When the aqueous conversion of [Zn(C3H4N2)2(OH)(H2O)]⁺ (tetrahedral, singlet, ligand bound by 2 ring N, protonated at ring N ×2) to [Zn(C3H4N2)2(OH)(H2O)2]⁺ (trigonal bipyramidal, singlet, ligand bound by 2 ring N, protonated at ring N ×2) (balanced by liquid water; ligand, in any protonation state: imidazole) is calculated with ωB97M-V/SMD//B3LYP-D4 with 12 explicit outer waters and a learned potential's vibrations (remark: not checked against measurements; unsure by about 10 kJ/mol), the standard-state Gibbs free energy change (25 °C) is 26.0 kJ/mol.